First-principles data

enargite-type Cu$_{3}$PS$_{4}$, -1.6% biaxial strain in the (001) plane by B3PW91 => calculated energy gap 2.6 eV
In4TeSe2S (Cm) by DD-PBE0 => calculated energy gap 1.1 eV
HfZrPtS$_{6}$ (Cm), on the lattice of HfZrPtSe6 by TASK => calculated energy gap 1.8 eV
Mg$_{2}$Al$_{3}$InSe$_{8}$ (R-3m) by r²SCAN+D3(BJ) => calculated energy gap 1.6 eV